First-principles data

According to r2SCAN on r2SCAN+rVV10 geometries, one He atom in GeO2 in non-crystalline form (at one cell's bottleneck, in a ring of 6 Ge and 6 O atoms, centred 2.1 Å from the nearest atom of the undisturbed glass, closest contact He to O 2.43 Å) (remark: not checked against measurements; a learned potential made the glass) has an overall permeation barrier along the optimal minimum-energy path (MEP) through the glass, referenced to the isolated gas species of 0.22 eV and a diffusion barrier (highest point on the lowest-barrier path through the glass, relative to the lowest-energy site) of 0.22 eV. At the PBE0-D3(BJ) on r2SCAN+rVV10 geometries level, one HCl molecule in TiSi2O6 in non-crystalline form (at one cell's bottleneck, in a ring of 3 Ti, 3 Si and 6 O atoms, centred 2.05 Å from the nearest atom of the undisturbed glass, closest contact H to O 2.16 Å) (remark: not checked against measurements; a learned potential made the glass; for the intact gas, which may also react with the glass) shows an overall permeation barrier along the optimal minimum-energy path (MEP) through the glass, referenced to the isolated gas species of 1.59 eV and a diffusion barrier (highest point on the lowest-barrier path through the glass, relative to the lowest-energy site) of 2.06 eV. According to PBE0-D3(BJ) on r2SCAN+rVV10 geometries, one He atom in Ta2O5 in non-crystalline form (at one cell's bottleneck, in a ring of 6 Ta and 6 O atoms, centred 1.73 Å from the nearest atom of the undisturbed glass, closest contact He to O 2.09 Å) (remark: not checked against measurements; a learned potential made the glass) has an overall permeation barrier along the optimal minimum-energy path (MEP) through the glass, referenced to the isolated gas species of 0.77 eV and a diffusion barrier (highest point on the lowest-barrier path through the glass, relative to the lowest-energy site) of 0.78 eV. According to r2SCAN+rVV10, one He atom in Si30B8O72 glass (a borosilicate with cation ratio B:Si = 4:15) (at one cell's bottleneck, in a ring of 8 Si, 2 B and 10 O atoms, centred 2.48 Å from the nearest atom of the undisturbed glass, closest contact He to O 2.55 Å) (remark: not checked against measurements; the glass is a bond-switching model) has an overall permeation barrier along the optimal minimum-energy path (MEP) through the glass, referenced to the isolated gas species of 0.07 eV, a diffusion barrier (highest point on the lowest-barrier path through the glass, relative to the lowest-energy site) of 0.11 eV and a ΔE_ZPE for the barrier to permeation of 0.03 eV. At the PBE0-D3(BJ) on r2SCAN+rVV10 geometries level, one N2 molecule in amorphous GeS2 (at one cell's bottleneck, centred 2.45 Å from the nearest atom of the undisturbed glass, closest contact N to S 3.10 Å) (remark: not checked against measurements; a learned potential made the glass; the top is approximate, as no saddle converged) shows an overall permeation barrier along the optimal minimum-energy path (MEP) through the glass, referenced to the isolated gas species of 0.35 eV and a diffusion barrier (highest point on the lowest-barrier path through the glass, relative to the lowest-energy site) of 0.49 eV. At the rev-vdW-DF2 on r2SCAN+rVV10 geometries level, one NO molecule in amorphous SiO2 of ordinary density, built by bond switching (at one cell's bottleneck, in a ring of 9 Si and 9 O atoms, centred 2.1 Å from the nearest atom of the undisturbed glass, closest contact N to O 2.42 Å) (remark: not checked against measurements; the glass is a bond-switching model; the search can miss sites where the gas takes an electron or reacts) shows an overall permeation barrier along the optimal minimum-energy path (MEP) through the glass, referenced to the isolated gas species of 0.76 eV and a diffusion barrier (highest point on the lowest-barrier path through the glass, relative to the lowest-energy site) of 1.05 eV. At the r2SCAN on r2SCAN+rVV10 geometries level, one He atom in amorphous SnO2 (at one cell's bottleneck, in a ring of 5 Sn and 5 O atoms, centred 1.83 Å from the nearest atom of the undisturbed glass, closest contact He to O 2.13 Å) (remark: not checked against measurements; a learned potential made the glass) shows an overall permeation barrier along the optimal minimum-energy path (MEP) through the glass, referenced to the isolated gas species of 1.14 eV and a diffusion barrier (highest point on the lowest-barrier path through the glass, relative to the lowest-energy site) of 0.96 eV. At the rev-vdW-DF2 on r2SCAN+rVV10 geometries level, one N2 molecule in x = 1.5 composition of a-SiOₓ modeled by Si44O66 (remark: not checked against measurements; the glass is a bond-switching model; in some cells the top is approximate, as no saddle converged) shows an energy barrier for permeation from the gas phase to the highest saddle point on the most favourable path through the glass, median across 5 simulation cells of 1.03 eV. At the r2SCAN on r2SCAN+rVV10 geometries level, one Kr atom in amorphous GeSe2 (at one cell's bottleneck, centred 2.23 Å from the nearest atom of the undisturbed glass, closest contact Kr to Se 3.14 Å) (remark: not checked against measurements; a learned potential made the glass) shows an overall permeation barrier along the optimal minimum-energy path (MEP) through the glass, referenced to the isolated gas species of 1.42 eV. According to rev-vdW-DF2 on r2SCAN+rVV10 geometries, one Ne atom in Ga2O3 in non-crystalline form (remark: not checked against measurements; a learned potential made the glass; in some cells the barrier is only a lower bound for its path, or one of the path's saddles is unconfirmed, so the barrier may be too low, or a lower path may be missing) has an energy barrier for permeation from the gas phase to the highest saddle point on the most favourable path through the glass, median across 5 simulation cells of 2.50 eV and a median diffusion barrier over 5 cells (highest point on the lowest-barrier path through the glass, relative to the lowest-energy site) of 2.19 eV.